Simulation summary

Li2PaNpO6 in R-3, no. 148 by r2SCAN meta-GGA => average volume per atom 13 Å3/atom